{"compound": "clean Si(111) 2×2, adatom/rest-atom reconstructed", "system": "surface Si atom (bonded to 3 Si, and to O of the adsorbate; 1.1 Å below the adsorbate-free surface's top heavy atom) beside reacted MoO2Cl2 (split into ClMoO2 (on Si) and Cl (on Si)), coverage 0.65 per nm²", "method": "r²SCAN+rVV10", "remark": "the real surface's full reconstruction is left out; other products may be lower", "shortest Si-Si bond distance [Å]": 2.37, "length of the longest silicon–silicon bond [Å]": 2.44, "d(Si–O_ads) [Å]": 1.70}
{"compound": "cubic indium oxide", "system": "(C_O–H_i) defect complex, net spin 0 μB at charge +3 and 1 μB at charge +2, in a metastable form at charge +3", "method": "DD-r²SCAN", "remark": "it has rearranged away from the named sites; one charge is never the lowest (negative U); the host also self-traps holes; such values missed their lab check", "vertical emission energy for radiative hole capture at charge state +2 [eV]": 0.47, "E_opt (vertical), hole photoionization to the valence band from charge +3 [eV]": 3.08}
{"compound": "β-Si3N4(0001) with respective NH2 and NH surface densities of 6.0 and 6.0 nm⁻²", "system": "reaction Al-N-H* + TiCl4 → Al-N-TiCl3* + HCl (next cycle's ligand exchange; following N-H* + AlMe3 → N-AlMe2* + CH4 and then N-AlMe2* + NH3 → N-AlMe(NH2)* + CH4 and then N-AlMe(NH2)* + NH3 → N-Al(NH2)2* + CH4; the grafted Al is bonded to one N and two NH2 of the surface), 1.50 nm² cell", "method": "RPBE//r²SCAN+rVV10", "remark": "r2SCAN+rVV10 missed its lab check on barriers", "transition-state energy above the adsorbed reactants [eV]": 1.44, "barrier height measured from the separated reactants [eV]": 0.56, "reverse activation energy relative to the adsorbed products [eV]": 0.51, "effective barrier with desorption included (largest climb from any state to a later one along the reaction path) [eV]": 1.44}
{"compound": "a-SiOₓ (x = 1.75, Si40O70 model)", "system": "reaction Si-Si + HBr → Si-Br + H-Si of one molecule with one Si-Si bond, at one 2.3 Å bond picked for a low product, with the attacked Si bonded to 3 O and 1 Si, and the leaving Si to 3 O and 1 Si at angles of 110°, 110° and 111° to the bond", "method": "r²SCAN+rVV10", "remark": "this method missed its lab check on reaction energies; the glass is a bond-switching model", "energy change on reaction, starting from the free gas and the gas-free glass (negative when favoured) [eV]": -0.75}
{"compound": "H3O⁺-assisted hydrolysis of Sc(OH)F(H2O)–NHSc(OH)2(H2O) (a cluster mimicking ScN) at the Sc–N bond in water", "system": "3 further explicit waters, etchant at 1 mol/L, hydrolysis", "method": "r²SCAN-D4/SMD//B3LYP-D4", "remark": "this method missed its lab check; the metal has fewer neighbors than in many solids, so may react far more easily than its film; the metal may hold too few waters; ωB97M-V's barriers on metals are below measured ones; forms with a further bridge, which can be much lower, were left out", "largest free energy barrier at 25 °C measured from the reactants or any preceding minimum [kJ mol⁻¹]": 49.8, "common logarithm of the transition-state theory (TST) rate per bond per second in 1 molar etchant at 25 °C": 4.1}
{"compound": "amorphous InGaZnO4 with 6.9 OH per nm²", "system": "O atom (in C6H17HfN2O; bonded to H and Hf) of the adsorbed product of the step O-Hf(NEtMe)3* + H2O → O-Hf(NEtMe)2(OH)* + HNEtMe (earlier: Hf(NEtMe)4 binds at O-H and loses NEtMe as HNEtMe), coverage 0.86 per nm²", "method": "PBEsol ΔSCF on r²SCAN+rVV10 geometries", "remark": "not checked against measurements; one small patch, and a learned potential made the glass; the surface is metastable, as it has a lower form; the product may have lower forms", "XPS chemical shift of O 1s vs. O bonded to 2 H in H2O(g) [eV]": -3.94}
{"compound": "β-Ga2O3", "space_group": "C2/m", "system": "Rh on Ga's site, charge +2, spin 1, on the Ga site with 6 O at a mean 2.00 Å, about Cs symmetry, nucleus: O with 1 Rh at 1.91 Å and 2 Ga at 1.91 to 2.05 Å, 1.91 Å from the atom with the most spin, mean of 2 alike", "method": "r²SCAN on HSE06 geometries", "eQV_zz/h at the ¹⁷O nucleus [MHz]": -4.28, "integrated spin magnetization in the atom's Voronoi volume [electrons]": 0.219}
{"compound": "TS of the gas-phase oxygen-atom transfer RhH(CO)3 + N2O → RhH(O)(CO)3 + N2", "system": "singlet path", "method": "ωB97X-D3(BJ)", "abs(ν_imag) [cm-1]": 653, "sum of Hirshfeld atomic charges Σq over the fragment from reactant 1 [e]": 0.26}
{"compound": "short-circuited TiN(111)/Al0.67Sc0.33N(0001)/TiN(111) capacitor with a wurtzite film and Ti-terminated electrodes", "system": "8 cation planes thick, ordered alloy with zigzag chains of the rarer cation, rock-salt TiN strained to fit the film, abrupt single-domain model, with Sc in place of all the outermost cations at its top interface", "method": "LDA on r²SCAN+rVV10 geometries", "remark": "not checked against measurements; the electrode is strained by up to 5.6%; carriers spilled into the film in r2SCAN+rVV10, so barriers and fields reflect a pinned band edge, not the interface", "difference in average electron barrier height of the two interfaces (polarization up minus down) [eV]": 0.25}
{"compound": "α-cristobalite SiO2(101) slab bearing 4.9 single silanols (≡Si-OH) per square nanometer of surface", "system": "band of the rock of CH3 bonded to Si (mixed with the antisymmetric Si-C stretch of CH3 bonded to Si; the 2nd highest in wavenumber of 3 such; 2 modes per cell) at the reacting site before the step O-SiMe3* + [AlMe2(OiPr)]2 → O-Al2Me3(OiPr)2* + SiMe4 (earlier: SiMe3(NMe2) binds at O-H and loses NMe2 as HNMe2), 1.6 nm² cell", "method": "rev-vdW-DF2", "remark": "not checked against measurements", "IR intensity per cell with the field normal to the surface [km/mol]": 0.4}
{"compound": "ruthenium acetylacetonate Ru(acac)3 on ruthenium (0001) precovered with aluminum at 13.2 atoms/nm²", "system": "1.59 nm² cell, acac: acetylacetonate", "method": "r²SCAN+rVV10//rev-vdW-DF2", "remark": "the same calculation in rev-vdW-DF2 missed its lab check on clean surfaces; the surface itself rearranges; the search may have missed a lower arrangement of the layer", "E_ads (negative if bound) [eV]": -2.92, "weakening of adsorption relative to the clean surface (positive if weaker) [eV]": 0.88}
{"compound": "Al(CH3)I2 adsorbed on Al-terminated D023-ZrAl3(110)", "method": "r²SCAN+rVV10//rev-vdW-DF2", "remark": "the same calculation in rev-vdW-DF2 missed its lab check on binding energies; some starts fell apart, so it may be short-lived", "Gibbs adsorption energy within the harmonic approximation at 200 °C and 10 Pa [eV]": -0.67, "Gibbs adsorption energy within the harmonic approximation at 300 °C and 10 Pa [eV]": -0.39, "Gibbs adsorption energy within the harmonic approximation at 400 °C and 10 Pa [eV]": -0.11}
{"compound": "zinc-blende InP", "space_group": "F-43m", "system": "Ga on P's site, charge +4, atom: In with 3 P at 2.49 to 2.55 Å and 1 Ga at 3.07 Å, 3.0 Å from the defect", "method": "r²SCAN ΔSCF", "remark": "such values missed their lab check, which had only other elements; one k-point can split like atoms by about 0.3 eV", "In 3d core-electron binding energy shift (ΔCEBE) relative to the pristine lattice [eV]": 1.34, "In 3d initial-state CLS vs. defect-free bulk [eV]": 1.48, "core-hole screening component of the indium 3d XPS chemical shift vs. the defect-free crystal [eV]": -0.14}
{"compound": "HCHO* → HCO* + H* on Ir(111) precovered with 1.9 hfac nm⁻²", "system": "1.61 nm² cell, hfac: hexafluoroacetylacetonate", "method": "harmonic transition-state theory on RPBE//rev-vdW-DF2", "remark": "the saddle is mainly another motion than the bond's breaking", "log₁₀ of the forward rate constant k_f (s⁻¹) at 200 °C": 7.4, "log₁₀ of the forward rate constant k_f (s⁻¹) at 300 °C": 8.4, "log₁₀ of the forward rate constant k_f (s⁻¹) at 400 °C": 9.1, "log10(k_rev/s⁻¹) at 300 °C, per site at unit coverages": 1.6}
{"compound": "O_As point defect close to the Al2O3/In0.5Ga0.5As(001) interface, As-terminated on the In0.5Ga0.5As side", "system": "4.4 Å into the In0.5Ga0.5As from interface 1, the upper As-terminated (001) face of In0.5Ga0.5As against Al2O3, at a site bonded to 2 Ga + 2 In", "method": "HSE06 hybrid DFT", "remark": "one site in one model; shallow levels aren't counted; includes a wider rearrangement of the stack", "stable defect charge at E_F − E_V = 0, with E_V that of In0.5Ga0.5As [e]": 1, "stable charge state for the Fermi level at the In0.5Ga0.5As conduction band minimum [e]": -1}
{"compound": "TaN(001)/m-HfO2(001)/TaN(001) stack", "system": "added Al atom (bonded to 3 O at 1.79 to 1.87 Å; 3.2 Å into the monoclinic HfO2(001) from the electrode's outer plane) at Al on Hf's site (3.2 Å into the monoclinic HfO2(001) from the electrode's outer plane) in a stack", "method": "LAK ΔSCF on r²SCAN geometries", "remark": "atoms' shifts narrowly missed their lab check; one small model of the interface; the stack has a lower, rebuilt form; includes a wider rearrangement of the stack; atoms move off their sites; the oxide's binding energies are probably too high", "Fermi-level-referenced Al 2p binding energy (calibrated with one measured line) [eV]": 74.66}
{"compound": "wurtzite AlN with Li on 12.5% of the cation sites and Ta on 12.5% of the cation sites", "system": "stress-free, one quasi-random Al36Li6Ta6N48 cell", "method": "HSE06 on r²SCAN+rVV10 geometries", "remark": "this method missed its lab check", "computed bandgap (counting any defect levels) [eV]": 0.94}
{"compound": "Cl/Ge(100) at a coverage of 12.5 nm⁻² (substrate initially bare with p(2×2) buckled dimers)", "system": "recoil ejection of GeCl2 from the surface, kick along the outward normal to the group GeCl2 as a whole, which has 2 Ge-Ge bonds to the surface and whose Ge lies 1.46 Å below the highest atom, 1.28 nm² cell at 0 K, one trajectory after a recoil of 3.313 eV", "method": "r²SCAN molecular dynamics", "maximum slab-atom displacement d_max as the GeCl2 clears the surface [Å]": 0.67}
{"compound": "reaction ScCp2Cl* → Sc(cyclo[CCHCHCHCH])CpCl* + H* on Al/Sc-terminated Al3Sc(111) precovered with 3.4 CH3CH(CH2)CH3 per nm²", "system": "2.03 nm² cell", "method": "harmonic transition-state theory on RPBE//rev-vdW-DF2", "remark": "may be too fast, as any rise to the separated fragments isn't counted", "log10 γ (reaction probability per gas-phase collision with the surface, no blocking by the layer, 300 °C)": -39.3}
{"compound": "3C-SiC:Zn (F-43m, [Zn] = 1.5×10²¹ cm⁻³, 3.12% of C sites)", "system": "periodic array of neutral dopants, at the undoped r2SCAN lattice, no spin-orbit coupling", "method": "TASK on r²SCAN geometries", "remark": "not checked against measurements; the valence band edge is ill-defined", "computed band-centre energy of the second-lowest minority-spin gap-state band, referenced to the VBM [eV]": 2.02, "computed onset of the second-lowest minority-spin impurity band within the bandgap above E_VBM [eV]": 1.93, "computed upper edge of the second-lowest minority-spin in-gap impurity band relative to the VBM [eV]": 2.20, "occupation of the second-lowest minority-spin in-gap impurity band [%]": 9, "percentage of the second-lowest minority-spin in-gap impurity band on Zn [%]": 29, "2nd-lowest minority-spin in-gap IB weight on Zn's neighbors [%]": 29}
{"compound": "TiN(100) surface carrying 11.2 adsorbed iodine atoms per nm², with no adsorbates beforehand", "system": "reaction I(g) → I(surface), 0.71 nm² cell", "method": "r²SCAN+rVV10", "remark": "not checked against measurements; a rebuilt layer, which a real surface needn't reach", "average reaction energy from zero to this coverage [eV]": -2.07}
{"compound": "gaseous TiCp(OH)3", "system": "name: (cyclopentadienyl)trihydroxotitanium", "method": "G0W0@ωB97X-D3(BJ)//ωB97X-D3(BJ)", "remark": "not checked against measurements", "binding energy of occupied level 7 counted down from the HOMO, degenerate levels counted once [eV]": 13.7, "binding energy of occupied level 8 counted down from the HOMO, degenerate levels counted once [eV]": 14.2, "binding energy of occupied level 9 counted down from the HOMO, degenerate levels counted once [eV]": 15.5, "binding energy of occupied level 10 counted down from the HOMO, degenerate levels counted once [eV]": 16.1, "binding energy of occupied level 11 counted down from the HOMO, degenerate levels counted once [eV]": 18.0, "binding energy of occupied level 12 counted down from the HOMO, degenerate levels counted once [eV]": 18.4}
{"compound": "(100) surface of MgO, initially bare, where 5.7 O per nm² are each replaced by 2 F", "system": "recoil ejection of Mg from the surface, kick along the outward normal to the Mg atom, which has 3 Mg-O and 2 Mg-F bonds to the surface and lies 2.27 Å below the highest atom, 1.41 nm² cell at 0 K, one trajectory after a recoil of 13.92 eV", "method": "r²SCAN molecular dynamics", "magnetization integrated over the atomic spheres of the Mg at 51.69 fs [μ_B]": 0.22, "magnetization integrated over the atomic spheres of the Mg at 65.86 fs [μ_B]": 0.17, "magnetization integrated over the atomic spheres of the Mg at 82.29 fs [μ_B]": 0.11, "magnetization integrated over the atomic spheres of the Mg at 100 fs [μ_B]": 0.08, "magnetization integrated over the atomic spheres of the Mg at 118 fs [μ_B]": 0.08}
{"compound": "amorphous indium-zinc oxide (1:5 In:Zn)", "system": "Zn atom (bonded to 3 O; to 4 O without the defect; 2.51 Å from the defect) at an O vacancy (charge 0; the missing O was bonded to 1 In and 3 Zn; nearest metals In at 2.1 Å, Zn at 2.2 Å, Zn at 2.5 Å, Zn at 2.7 Å and Zn at 3.1 Å)", "method": "HSE06 on r²SCAN geometries", "remark": "such values missed their lab check; a learned potential made the glass; it may ionize in a larger cell", "⁶⁷Zn C_Q [MHz]": 55.1}